a-SiO2/ML-MoS2, S vacancy with added 2 F (charge -1; spin moment 1 μB; 0.7 Å into the monolayer MoS2 from the interface; nearest its centre are F at 1.6 Å, S at 2.0 Å and O at 2.1 Å) in a stack by PBEsol on HSE06+D3(BJ) geometries (remark: atoms' shifts narrowly missed their lab check; one small model of the interface; includes a wider rearrangement of the stack; atoms move off their sites) => initial-state Mo 3d XPS shift produced by the defect at a single atomic site 3.2 Å from its center -0.06 eV, initial-state S 2p XPS shift produced by the defect at a single atomic site 4.0 Å from its center -0.28 eV, initial-state Mo 3d XPS shift produced by the defect at a single atomic site 4.1 Å from its center -0.73 eV, defect-induced ΔE_B(S 2p) (initial state, one atom 4.1 Å from the defect center, lower of 2 distinct values there) -0.46 eV, defect-induced initial-state S 2p binding-energy shift for one atom 4.1 Å from the defect center (higher-valued of 2 site types at that distance) -0.37 eV, initial-state Mo 3d XPS shift produced by the defect at a single atomic site 4.6 Å from its center -0.33 eV
Mo(110)–amorphous SiO2–Mo(110) junction with O added at an areal density of 1.8 nm⁻², Mg on Si's site (3.2 Å into the amorphous SiO2 from the electrode's outer plane; nearest its centre are Mg at 0.0 Å, O at 1.8 Å and O at 2.0 Å) in a stack by PBEsol on r2SCAN geometries (remark: atoms' shifts narrowly missed their lab check; one small model of the interface; the stack has a lower, rebuilt form; includes a wider rearrangement of the stack) => initial-state Mo 3d XPS shift produced by the defect at a single atomic site 3.9 Å from its center 0.44 eV, initial-state O 1s XPS shift produced by the defect at a single atomic site 4.0 Å from its center -0.06 eV, initial-state O 1s XPS shift produced by the defect at a single atomic site 4.1 Å from its center 0.06 eV